First-principles data

4H-SiC [P63mc, No. 186], Ru replacing C, neutral defect on a quasi-cubic C site of the 4H lattice
functional: DFT-HSE06
remark: from a small supercell, whose images affect the defect strongly; rough, as it relaxed to another structure than r2SCAN's; that move may be an artifact of one k-point
on-site spring constant k_min of ruthenium in the most compliant direction: 23.7 eV/Å²
Ru self-force constant in the principal direction of intermediate stiffness: 23.7 eV/Å²
on-site IFC of Ru (stiffest axis): 31.1 eV/Å²